compound, system, method, result
N(CH₃)₂ adsorbed on the Co/Si termination of CoSi₂(110), -, rev-vdW-DF2, shortest N–Si bond length between adsorbate and surface 1.97 Å; d_max(C-H) within the adsorbate 1.10 Å; intra-adsorbate C–N bond length 1.48 Å
NH₂ on the bare (112̄0) face of 4H-SiC, 0.93 intact molecules per nm², r²SCAN+rVV10, shortest bond from adsorbate N to surface Si 1.71 Å; largest adsorption-induced change in N-H bond length -0.014 Å